First-principles data

## (010) Sc7Rh2Se2 surface in Imm2, No. 44, 14.0 Å film
PET-OMat-S (machine-learned potential) results
surface formation energy: 1.61 J/m2

## La2PdAs in Cmcm, (001) surface, 8.7 Å film
HSE06 results
remark: doubtful: it includes the strain energy of another functional's geometry
surface formation energy: 1.10 J/m2